Computed values

With MACE-MPA-0 (machine-learned potential), we obtain for In2PSb (110) (Amm2) (film thickness 3.6 Å) (remark: doubtful) a surface energy γ of 0.24 J/m^2.
With DFT (PBEsol), we obtain for Ga4Co5Cr (110) (P4/mmm) (film thickness 6.0 Å) a surface energy γ of 1.92 J/m^2.
With r2SCAN meta-GGA, we obtain for Au3Pd3Sc (0001) (R-3) (film thickness 9.3 Å) a surface energy γ of 1.14 J/m^2.
Calculations on Zn4CdS4Se (100) (I-4m2) (film thickness 7.8 Å) with DFT (PBEsol) yield a surface energy γ of 0.47 J/m^2.
Calculations on ScY2N3 (010) (Immm) (film thickness 9.5 Å) with HSE06 hybrid DFT yield a surface energy γ of 1.07 J/m^2.
With DFT (PBEsol), we obtain for Ga4InAsSb4 (11-20) (R3m) (film thickness 8.6 Å) a surface energy γ of 0.48 J/m^2.
With r2SCAN meta-GGA, we obtain for Pd6La2P (0001) (R-3m) (film thickness 5.7 Å) a surface energy γ of 1.04 J/m^2.
With MACE-MPA-0 (machine-learned potential), we obtain for InCu2LaO4 (11-20) (P-3m1) (film thickness 7.2 Å) a surface energy γ of 0.57 J/m^2.
With DFT (PBEsol), we obtain for Al6Cu3Co (11-20) (P3m1) (film thickness 4.1 Å) a surface energy γ of 1.52 J/m^2.
With MACE-MPA-0 (machine-learned potential), we obtain for the (0001) surface of Pt3Zn2 (R-3m) (10.6 Å film) a surface energy γ of 0.97 J/m^2.
With HSE12s, we obtain for SrSeO4 (001) (P21/c) (film thickness 6.9 Å) (remark: doubtful: it includes the strain energy of another functional's geometry) a surface energy γ of 0.36 J/m^2.
With DFT-LDA, we obtain for InPu (110) (P4/mmm) (film thickness 6.6 Å) a surface energy γ of 1.17 J/m^2.
With AM05, we obtain for the (0001) surface of V2Mo2Al3 (R-3m) (12.3 Å film) (remark: doubtful: it includes the strain energy of another functional's geometry) a surface energy γ of 2.28 J/m^2.
Calculations on the (001) surface of SrIrIn2 (Cmcm) (4.0 Å film) with r2SCAN+SOC (remark: doubtful: it includes the strain energy of another functional's geometry) yield a surface energy γ of 0.95 J/m^2.
With DFT (PBEsol), we obtain for MoW5V6 (001) (Immm) (film thickness 19.3 Å) a surface energy γ of 3.20 J/m^2.
With r2SCAN+rVV10, we obtain for Ni2RhRu (100) (I-4m2) (film thickness 5.4 Å) a surface energy γ of 3.19 J/m^2.
With PET-OMat-S (machine-learned potential), we obtain for ZnNiPd2Sc4 (11-20) (R-3m) (film thickness 4.6 Å) a surface energy γ of 1.04 J/m^2.
Calculations on the (11-20) surface of AuCrTe2 (R-3m) (5.9 Å film) with r2SCAN meta-GGA yield a surface energy γ of 0.49 J/m^2.
Calculations on AgMg2Ca3 (110) (P4/mmm) (film thickness 7.9 Å) with r2SCAN+D3(BJ) yield a surface energy γ of 0.76 J/m^2.
Calculations on Au2RhSc3 (110) (P4/mmm) (film thickness 9.3 Å) with vdW-DF3-opt2 (remark: doubtful: it includes the strain energy of another functional's geometry) yield a surface energy γ of 1.37 J/m^2.
With SevenNet-l3i5 (machine-learned potential), we obtain for Ni3Co4 (100) (Immm) (film thickness 4.9 Å) a surface energy γ of 2.68 J/m^2.
With WC, we obtain for IrRu (10-10) (P-3m1) (film thickness 7.0 Å) (remark: doubtful: it includes the strain energy of another functional's geometry) a surface energy γ of 3.06 J/m^2.
With HISS, we obtain for the (100) surface of Co2Ni8Zn (C2/m) (12.2 Å film) (remark: doubtful: it includes the strain energy of another functional's geometry) a surface energy γ of 0.50 J/m^2.
With HSE06 hybrid DFT, we obtain for the (100) surface of NiAl2 (I4/mmm) (6.0 Å film) (remark: doubtful: it includes the strain energy of another functional's geometry) a surface energy γ of 1.59 J/m^2.